- film of InN(0001)A (P63mc) on Zr2N2S(0001) (P63/mmc): r2SCAN+rVV10 ideal work of separation 1.64 J/m², closest atomic contact across the interface 2.17 angstrom
- F-43m GaP(110) on R-3c Ga2O3(01-12): r2SCAN+rVV10 ideal work of separation 0.87 J/m², closest atomic contact across the interface 1.67 angstrom, interface dipole 0.73 eV
- film of CdO(100) (Fm-3m) on La2GeI2(0001) (R-3m): r2SCAN+rVV10 ideal work of separation 0.34 J/m², closest atomic contact across the interface 3.34 angstrom, interface dipole 0.15 eV
- film of V5Si3(110) (I4/mcm) on Sb(01-15) (R-3m): r2SCAN+rVV10 ideal work of separation 2.19 J/m², closest atomic contact across the interface 2.62 angstrom, work function difference (V5Si3 minus Sb) -0.13 eV